DFT results

Ge8SiC7 (space group P3m1), +1.6% biaxial strain in the (0001) plane / rev-vdW-DF2 / atomic volume 14.2 Å³ per atom
TaTiN (space group P4/nmm) / HSE12 / mean density of states in a window of roughly ±0.2 eV centred on EF 0.358 states/eV per atom